DFT results

compound & space group & theory & DOS(EF) [per eV per atom] \\
\hline
Sc5ZrRu4 & P4/mmm, #123 & r²SCAN & 0.68 \\
Mg2Rh9Ir & P4/mmm, #123 & r²SCAN & 1.02 \\